Simulation summary

Crystal & Space group & Functional & Formation energy [eV per atom] \\
\hline
Zn$_{2}$BeO$_{3}$ & Cc & PBE & -1.81 \\
SbCl$_{2}$F & Ama2 & r2SCAN+D4 & -1.53 \\